| crystal | space group | case | theory | remark | result |
|---|---|---|---|---|---|
| KLi$_{2}$SbSe$_{4}$ | I$\bar{4}$2m, No. 121 | - | DD-RSH-CAM | - | computed largest spacing between adjacent energy levels near the Fermi level 2.782 eV; computed HOMO-LUMO gap 2.782 eV |
| Sc$_{2}$SeSi (10$\bar{1}$0) surface | R$\bar{3}$m, No. 166 | 10.9 Å thick film | HSE06 | - | work function 3.69 eV |
| PdPtSi$_{4}$ | Fdd2, No. 43 | - | HSE06 | - | computed band gap E$_{g}$ 0.00 eV |
| CaCu$_{2}$Mg$_{2}$ | - | (010) film, ca. 9 Å thick, in the ordered crystal's own setting | HLE17 | - | work function 3.67 eV |
| FeMnSi | P3m1, No. 156 | neutral Si on the Mn site (14-fold site), 36-atom supercell | r2SCAN+rVV10 | not the ground state; doubtful: the moment doesn't fit the electron count, so bands are partly filled on this k-mesh | cell spin magnetic moment 9.188 μ_B; maximum site-projected spin moment 2.690 μ_B |
| Sr2Au4Ge3Sb | C222 | La substituting for Sr, 1 in 6 | PET-OMAD-S (machine-learned potential) | - | ΔE$_{sub}$ -0.47 eV |
| AsYZr | - | (100) film, ca. 8 Å thick, in the ordered crystal's own setting | MS0 | - | work function 3.58 eV |
| NbO$_{8}$Ti$_{2}$W | Cmm2, No. 35 | - | r²SCAN | - | N(E) within ~0.4 eV of E$_{F}$ 0.396 states/eV per atom |